Formula  Symmetry  Case  expt.  Method  Remark  Result
rhombohedral BiCrO3  R32, #155  -  BiCrO3 (C2/c): band gap = 2.7 eV (approximate value)  HSE03  -  theoretical band gap 1.9 eV
trigonal Bi2Se  P-3m1, #164  molybdenum-for-bismuth substitution (site 2 of 4), 12.5% Mo doping  -  r2SCAN  doubtful  density of states within about 0.4 eV of the Fermi level 0.350 states/eV per atom; net spin moment of the cell 2.596 μB; largest spin moment on one atom 2.574 μB
(100)-oriented orthorhombic AsGa5NP3 surface  Imm2, #44  film 3.8 angstroms in thickness  -  PBEsol  -  electron affinity 4.4 eV
Ge3N4  -  thin (0001)-oriented layer, thickness ~8 Å, As replacing the outermost N atoms  -  PBE+D3  -  ionization potential 5.3 eV
(11-20)-oriented rhombohedral AgInTe2 surface  R3m, #160  film 9.3 angstroms in thickness  -  PET-OMat-S (machine-learned potential)  -  surface energy 0.2 J/m²
rhombohedral Co2Ni2Si7W  R3m, #160  gallium-for-silicon substitution (next to 1 Co, 3 Ni, 3 Si and 3 W), 14.3% Ga doping  -  PBE  -  density of states within about 0.4 eV of the Fermi level 0.270 states/eV per atom
(11-20)-oriented rhombohedral NaS2Y surface  R-3m, #166  film 7.9 angstroms in thickness  -  PBE  doubtful: it includes the strain energy of another functional's geometry  surface energy 0.8 J/m²
InAlN2  P3m1  (11-20) surface, 10.0 Å film  Al0.5In0.5N (alloy, wurtzite, P63mc): optical gap = 2.56 eV (film, sputtered on sapphire, degenerate n-type 10^20-10^21 cm-3, Burstein-Moss shifted)  PBE  -  theoretical smallest direct gap 0.962 eV
(11-20)-oriented trigonal InPdSn surface  P3m1, #156  film 8.6 angstroms in thickness  -  revPBE  -  theoretical band gap 0.0 eV
S3SeSn2  -  neutral tin-on-selenium antisite defect in a sheet, 36 atoms per supercell  -  HSE06@PBE  doubtful  ionization potential 5.9 eV
Hf5C2N3  C2/m  S substituting for N (site 2 of 2), 1 in 9  -  PBEsol  -  substitution energy 2.1 eV
(110)-oriented tetragonal CNTi2 surface  P4/mmm, #123  film 6.4 angstroms in thickness  -  optB88-vdW  -  density of states within about 0.2 eV of the Fermi level 0.327 states/eV per atom
rhombohedral Sb2Te3  R-3m, #166  free-standing 2D crystal, number of layers: 2  -  PBEsol+D3(BJ)  -  theoretical smallest direct gap 0.440 eV
rutile SnO2  P42/mnm  neutral O vacancy, under +3% of biaxial strain in the (001) plane, 24-atom cell, O-rich  -  PBE  doubtful: it includes the strain energy of another functional's geometry  formation energy 3.5 eV
trigonal AuS2Y  P3m1, #156  -  -  PET-OMAD-S (machine-learned potential)  -  volume 23 Å³ per atom
monoclinic MoO8Ta2V  Cm, #8  -  -  SevenNet-0 (machine-learned potential)  -  volume 14 Å³ per atom
rhombohedral H6Na2O6Sn  R-3, #148  free-standing 2D crystal, 1-layer slab  -  PBE0@PBE  -  electron affinity 1.4 eV
AsIn2P  -  thin (11-20)-oriented layer, roughly 10 Å in thickness, a {110} face of the cubic parent, outermost indium substituted with antimony  -  r2SCAN+D3(BJ)  -  work function 4.8 eV
6H-CSi  P63mc, #186  phosphorus-for-carbon substitution (site 1 of 3), on 1 of 24 sublattice sites  -  PBE  doubtful: it includes the strain energy of another functional's geometry  substitution energy 2.7 eV
(100)-oriented tetragonal Bi2In5P3 surface  I-4m2, #119  film 4.4 angstroms in thickness  -  PBEsol  -  theoretical smallest direct gap 0.636 eV
Ga6SSe2Te3  -  free-standing 2D crystal  -  PBE  -  energy of mixing from Ga2TeSe and Ga2TeS as such sheets 0.510 meV/atom
monoclinic Ge3PbSSe2Te  Pm, #6  -  -  rev-vdW-DF2  -  density 6.070 g/cm³; mean distance to the nearest neighbour 2.590 Å; lattice constant a 4.404 Å; lattice constant b 4.036 Å; lattice constant c 11.43 Å; β of the conventional cell 90.19 °
(11-20)-oriented trigonal As2CoNi surface  P-3m1, #164  film 5.4 angstroms in thickness  -  optB86b-vdW  -  work function 5.0 eV
(110)-oriented zinc-blende GaN surface  F-43m, #216  film 9.6 angstroms in thickness  GaN (P63mc): electron affinity = 4.06 eV (approximate)  PBE0@PBE  -  electron affinity 3.7 eV
orthorhombic Co2Ge3PdTi3  Amm2, #38  -  -  PBEsol  -  formation energy -0.7 eV per atom
(001)-oriented β-Ge2Mo surface  -  film 16.4 angstroms in thickness  -  PBE+rVV10L  doubtful: it includes the strain energy of another functional's geometry  surface energy 1.7 J/m²
cubic Cd4SSe3  P-43m, #215  neutral selenium vacancy, 32-atom supercell, elemental reference states  -  revTPSS  doubtful: it includes the strain energy of another functional's geometry  formation energy 2.5 eV
HfTiN  Cmmm  (100) surface, 13.9 Å film  -  r2SCAN  -  density of states within about 0.2 eV of the Fermi level 0.518 states/eV per atom
(100)-oriented orthorhombic HfO4Zr surface  Pmmn, #59  film 7.1 angstroms in thickness  -  PBEsol  -  theoretical band gap 3.5 eV
orthorhombic Cl2O2W  Pmc21, #26  free-standing 2D crystal, number of layers: 2  -  HSE06@PBE  -  ionization potential 9.0 eV
rhombohedral HgSSeZn  R3m, #160  -  -  Stillinger-Weber (force field)  -  volume 24 Å³ per atom
C14 MgZn2  -  lead-for-magnesium substitution, on 1 of 12 sublattice sites  -  PBEsol  -  substitution energy 1.1 eV